GaAlLi2Te4 (I-4)
functional: PBEsol
ΔEf: -0.62 eV atom⁻¹

SiGeCO6 (P2)
functional: MACE-MPA-0+D3(BJ) (machine-learned potential)
ΔEf: -1.84 eV atom⁻¹

gamma-CuTi-type AgZr, (001) surface, 19.6 Å film
functional: r2SCAN
remark: doubtful: it includes the strain energy of another functional's geometry
specific surface energy: 2.48 J/m2

GeSb2Te4 (GST124) (R3m)
functional: HSEsol
calculated bandgap: 0.39 eV

SiO2 (silica) (C2221), (110) surface, 4.3 Å film
functional: LDA
electron affinity: 3.11 eV
experimental value: SiO2 (amorphous): electron affinity 0.9 eV (300 K, approximate)

IrCo3Si4 (R3)
functional: GFN1-xTB (tight binding)
G_VRH: 62.82 GPa
VRH Young's modulus: 168.0 GPa
elastic constant C11: 260.6 GPa
elastic constant C12: 136.9 GPa
elastic constant C13: 131.0 GPa
elastic constant C33: 234.3 GPa

MgSiO3 (C2/m), (100) surface, 5.2 Å film
functional: PBE
calculated minimum direct band gap: 2.873 eV
experimental value: bulk MgSiO3 (enstatite, Pbca): band gap 8.8 eV (300 K, normal-incidence specular reflectance)

Co2Ni2Si7Ge (Fmm2), neutral Si vacancy (site 3 of 5), 24-atom cell, from the pure elements
functional: PBE
defect formation enthalpy ΔHf: 1.97 eV